Calculated properties

formula; system; functional; remark; thermodynamic transition level ε(+1/0) relative to the valence band maximum of amorphous InGaZnO4 [eV]
In on Si's site near the interface of amorphous SiO2 on amorphous InGaZnO4; 2.1 Å into the amorphous SiO2 from interface 1, at a site bonded to 4 O; r2SCAN meta-GGA; "one site in one model; a metastable level in HSE06; includes a wider rearrangement of the stack; involves a charge at which the stack's own anions bond to each other; not converged with the cell's size; its depth differs with its charge; the same calculation in HSE06 missed its lab check"; 0.51